DFT results

r2SCAN gives the fcc Ir(111) / Mo-terminated A15 Mo3Al(001) junction (stacking from bottom to top, 15:4 coincidence cell, strain ≤ 1.5%, close-packed rows rotated by 14° from one crystal to the next) (remark: this method missed its lab check; an idealized interface; it has moments that may be an artifact) a work of adhesion (between the lower Ir and the upper Mo3Al) of 5.25 J/m².
r2SCAN gives the rocksalt-TiN(001)/fcc-Al(111) interface (bottom layer first, 10 lower to 12 upper surface cells, strain at most 3%, close-packed rows parallel) (remark: this method missed its lab check; an idealized interface) a work of adhesion (between the lower TiN and the upper Al) of 0.96 J/m².
RPBE gives the fcc Cu(111) / Al3W-terminated P6322 Al5W(10-10) junction (stacking from bottom to top, 8:1 coincidence cell, strain ≤ 1.9%, close-packed rows rotated by 8° from one crystal to the next) (remark: the same calculation in r2SCAN missed its lab check; an idealized interface) a work of adhesion (between the lower Cu and the upper Al5W) of 2.23 J/m².
PBEsol predicts that the Si-terminated fluorite NiSi2(111) / C11b WSi2(110) junction (bottom layer first, 4 lower to 3 upper surface cells, strain at most 1.6%, close-packed rows parallel) (remark: the same calculation in r2SCAN missed its lab check; an idealized interface) has a work of adhesion (between the lower NiSi2 and the upper WSi2) of 2.44 J/m².
r2SCAN predicts that the rock-salt TiN(001) / L12 Al3Sc(111) junction (listed from the bottom up, matched at 10:3 surface cells, strained by up to 1.8%, close-packed rows parallel) (remark: this method missed its lab check; an idealized interface) has a work of adhesion (between the lower TiN and the upper Al3Sc) of 1.27 J/m².
PBEsol predicts that the hcp Ru(0001) / Ti-terminated C49 TiSi2(010) junction (stacking from bottom to top, 12:6 coincidence cell, strain ≤ 1.8%, close-packed rows rotated by 14° from one crystal to the next) (remark: the same calculation in r2SCAN missed its lab check; an idealized interface) has a work of adhesion (between the lower Ru and the upper TiSi2) of 4.27 J/m².
r2SCAN predicts that the coincidence interface of Mo(110) with N-terminated wurtzite AlN(000-1) (surface cell ratio 6:5, misorientation 19.5°, ε1 = 1.4% and ε2 = -0.6% in AlN) (remark: this method missed its lab check; an idealized interface) has a work of adhesion of 4.03 J/m².
PBEsol gives the fcc Cu(111) / Sc-terminated CrB-type ScSi(010) junction (listed from the bottom up, matched at 16:6 surface cells, strained by up to 0.9%, each crystal's close-packed rows turned from the last one's by 5°) (remark: the same calculation in r2SCAN missed its lab check; an idealized interface) a work of adhesion (between the lower Cu and the upper ScSi) of 2.17 J/m².
r2SCAN predicts that the hcp Ru(0001) / Si-terminated fluorite CoSi2(111) junction (stacking from bottom to top, 13:7 coincidence cell, strain ≤ 1%, close-packed rows rotated by 5° from one crystal to the next) (remark: this method missed its lab check; an idealized interface) has a work of adhesion (between the lower Ru and the upper CoSi2) of 3.91 J/m².
PBEsol predicts that the fcc Rh(111) / Ir2Si-terminated MnP-type IrSi(101) junction (bottom layer first, 12 lower to 3 upper surface cells, strain at most 2.4%, close-packed rows parallel) (remark: the same calculation in r2SCAN missed its lab check; an idealized interface; a lower structure may exist) has a work of adhesion (between the lower Rh and the upper IrSi) of 4.07 J/m².
PBEsol predicts that the hcp Ru(0001) / CsCl-type OsSi(110) junction (listed from the bottom up, matched at 15:8 surface cells, strained by up to 1.2%, close-packed rows parallel) (remark: the same calculation in r2SCAN missed its lab check; an idealized interface) has a work of adhesion (between the lower Ru and the upper OsSi) of 4.61 J/m².
PBEsol gives the bcc Mo(110)/bcc Ta(110) (7 ML)/bcc Mo(110) trilayer (from bottom to top, strain no more than 3.1%, close-packed rows aligned) (remark: the same calculation in r2SCAN missed its lab check; an idealized interface) a work of adhesion (between the Ta and the upper Mo) of 6.14 J/m².
PBEsol gives the N-terminated rock-salt TaN(111) / CsCl-type RuAl(110) junction (listed from the bottom up, matched at 12:8 surface cells, strained by up to 2.2%, each crystal's close-packed rows turned from the last one's by 8°) (remark: the same calculation in r2SCAN missed its lab check; an idealized interface) a work of adhesion (between the lower TaN and the upper RuAl) of 2.10 J/m².
PBEsol predicts that the junction of 7 hcp Ti(0001) monolayers sandwiched between bcc Mo(110) electrodes (stacking listed from the bottom, 15:14:15 coincidence supercell, up to 0.9% strain, close-packed rows aligned) (remark: the same calculation in r2SCAN missed its lab check; an idealized interface) has a work of adhesion (between the Ti and the upper Mo) of 5.14 J/m².
rev-vdW-DF2 predicts that the fcc Al(111) / one sheet of graphene / fcc Al(111) junction (listed from the bottom up, matched at 3:4:3 surface cells, strained by up to 0.2%, each crystal's close-packed rows turned from the last one's by 30° then 30°, the two leads twinned, taking the sheet's zigzag rows) (remark: the same calculation in r2SCAN missed its lab check; an idealized interface) has a work of adhesion (between the graphene and the upper Al) of 0.35 J/m².
RPBE predicts that the fcc Cu(111) / fcc Ir(111) interface (stacking from bottom to top, 13:12 coincidence cell, strain ≤ 1.7%, close-packed rows rotated by 16° from one crystal to the next) (remark: the same calculation in r2SCAN missed its lab check; an idealized interface) has a work of adhesion (between the lower Cu and the upper Ir) of 2.62 J/m².
PBEsol gives the Ru(0001) (A3)/Ir(111) (A1) heterojunction (from bottom to top, strain no more than 0.3%, close-packed rows aligned) (remark: the same calculation in r2SCAN missed its lab check; an idealized interface) a work of adhesion (between the lower Ru and the upper Ir) of 5.86 J/m².
RPBE gives the fcc Cu(111) / Si-terminated fluorite CoSi2(111) junction (stacking from bottom to top, 7:3 coincidence cell, strain ≤ 1.4%, close-packed rows rotated by 11° from one crystal to the next) (remark: the same calculation in r2SCAN missed its lab check; an idealized interface) a work of adhesion (between the lower Cu and the upper CoSi2) of 1.94 J/m².
r2SCAN+rVV10 gives the coincidence interface of Ir(111) with N-terminated WC-type TaN(0001) (matched at 16:13 surface cells, rotated by 13.9°, TaN strained by 2.7% and 2.7%) (remark: the same calculation in r2SCAN missed its lab check; an idealized interface; its electronic or magnetic state is unsure; the parted face is only metastable) a work of adhesion of 2.98 J/m².
r2SCAN predicts that the coincidence interface of C54 TiSi2(001) with bcc Ta(110) (matched at 6:15 surface cells, rotated by 10.7°, Ta strained by 1.6% and 0.2%, with a the shortest axis and c the longest) (remark: this method missed its lab check; an idealized interface) has a work of adhesion of 3.99 J/m² and a work of separation (each face keeping its interfacial atoms) of 3.99 J/m².
PBEsol gives the hcp Ru(0001) / Hf-terminated CuAl2-type Hf2Si(110) junction (listed from the bottom up, matched at 4:1 surface cells, strained by up to 2.3%, each crystal's close-packed rows turned from the last one's by 27°) (remark: the same calculation in r2SCAN missed its lab check; an idealized interface) a work of adhesion (between the lower Ru and the upper Hf2Si) of 4.54 J/m².
RPBE gives the Ta-terminated rock-salt TaN(111) / Al-terminated θ-CuAl2(110) junction (listed from the bottom up, matched at 7:3 surface cells, strained by up to 1.6%, each crystal's close-packed rows turned from the last one's by 17°) (remark: the same calculation in r2SCAN missed its lab check; an idealized interface; a lower structure may exist) a work of adhesion (between the lower TaN and the upper CuAl2) of 3.02 J/m².
r2SCAN gives the coincidence interface of RuAl(110) with Si-terminated 3C-SiC(111) (surface cell ratio 13:20, misorientation 16.1°, ε1 = 0.8% and ε2 = -1.3% in SiC) (remark: this method missed its lab check; an idealized interface; its electronic or magnetic state is unsure) a work of adhesion of 3.78 J/m².
r2SCAN gives hcp Ru(0001) (bottom) / RuAl(110) in the CsCl structure (top) (bottom layer first, 15 lower to 8 upper surface cells, strain at most 2%, close-packed rows parallel) (remark: this method missed its lab check; an idealized interface; it has moments that may be an artifact) a work of adhesion (between the lower Ru and the upper RuAl) of 4.70 J/m².
r2SCAN+rVV10 predicts that the coincidence interface of Ru(0001) with Al-terminated α-Al2O3(0001) (surface cell ratio 3:1, misorientation 30°, ε1 = -1.6% and ε2 = -1.6% in Al₂O₃) (remark: the same calculation in r2SCAN missed its lab check; an idealized interface) has a work of adhesion of 2.06 J/m².
r2SCAN predicts that the Si-terminated fluorite NiSi2(111) / 4 atomic planes of hcp Ru(0001) / Si-terminated fluorite NiSi2(111) junction (lowest layer named first, shared in-plane supercell holding 7:13:7 surface cells, peak strain 2.2%, angle between close-packed rows across the lower interface 5°, across the upper 5°, metal on both sides oriented alike) (remark: this method missed its lab check; an idealized interface) has a work of adhesion (between the Ru and the upper NiSi2) of 3.57 J/m².
RPBE predicts that the molybdenum–iridium interface formed by joining the bcc Mo(110) and fcc Ir(111) surfaces (lowest-energy of 3 small configurations, bottom to top, 14:15 surface-cell matching, strain up to 1.1%, close-packed rows rotated 11° between crystals, ~50% of atoms randomly swapped between the two interface planes) (remark: the same calculation in r2SCAN missed its lab check; the mixing is imposed, and needn't be stable) has a work of adhesion (between the lower Mo and the upper Ir, including the energy of unmixing) of 5.00 J/m².
r2SCAN+rVV10 predicts that the coincidence interface of tetragonal MoSi2(110) with TiN(001) (surface cell ratio 6:12, misorientation 1.7°, ε1 = 2.7% and ε2 = -3.8% in TiN) (remark: the same calculation in r2SCAN missed its lab check; an idealized interface; the partner is strained, as a thick film wouldn't be) has a work of adhesion of 1.73 J/m².
RPBE predicts that the C54 TiSi2(001) / 4 atomic planes of hcp Ti(0001) / C54 TiSi2(001) junction (stacked bottom to top, 7:19:7 surface unit cells, max. strain 1.2%, successive twists of 11° and 11° between close-packed directions, a < b < c setting) (remark: the same calculation in r2SCAN missed its lab check; an idealized interface; a lower structure may exist) has a work of adhesion (between the Ti and the upper TiSi2) of 3.26 J/m².
r2SCAN predicts that the Re(0001) (A3)/Ir(111) (A1) heterojunction (from bottom to top, strain no more than 0.7%, close-packed rows aligned) (remark: this method missed its lab check; an idealized interface) has a work of adhesion (between the lower Re and the upper Ir) of 6.11 J/m².
r2SCAN gives the bcc Nb(110) / fcc Rh(111) junction (listed from the bottom up, matched at 9:11 surface cells, strained by up to 0.3%, each crystal's close-packed rows turned from the last one's by 5°) (remark: this method missed its lab check; an idealized interface; it has moments that may be an artifact) a work of adhesion (between the lower Nb and the upper Rh) of 5.14 J/m².
PBEsol predicts that the bcc Mo(110) / 9 atomic planes of O-terminated monoclinic MoO2(010) / bcc Mo(110) junction (films in order from the bottom, supercell of 12/3/12 surface cells, strained ≤ 2.8% to match, close-packed rows of each film at 12° then 12° to those of the film below) (remark: the same calculation in r2SCAN missed its lab check; an idealized interface; a layer is distorted or partly rebuilt; a lower structure may exist) has a work of adhesion (between the MoO2 and the upper Mo) of 2.72 J/m².